1T-TiS2 (space group No. 164), substitutional gallium impurity at the titanium site (Ga_Ti), in the growth that favours it most by r²SCAN+rVV10 with HSE06 band edges (remark: further charges may be stable) → formation energy (E_F = E_g/2) 1.10 eV
chalcopyrite CuGaS2 (space group I-42d), S vacancy, in the growth that favours it most by r²SCAN with HSE06 band edges → formation energy (E_F = E_g/2) 1.60 eV
LiTlNd2Mo4O16 (space group No. 15), antisite lithium on the thallium sublattice (Li_Tl), in the growth that favours it most by r²SCAN with HSE06 band edges (remark: further charges may be stable) → formation energy (E_F = E_g/2) 0.57 eV
AgAuTeSe3 (space group No. 11), substitutional fluorine impurity at the selenium site (F_Se), site 2e at 0.4 0.25 0.35, in the growth that favours it most by r²SCAN+rVV10 with HSE06 band edges → formation energy (E_F = E_g/2) 1.89 eV